r2SCAN+U run on CoO6Rh2Ti (space group #146) finished: mean Bader charge (Co) = 1.43 e, mean Bader charge (Rh) = 1.37 e, mean Bader charge (Ti) = 2.34 e, mean Bader charge (O) = -1.09 e
r2SCAN+rVV10 run on SrHgPaCl6 (space group P-31c) finished: formation energy = -2.12 eV per atom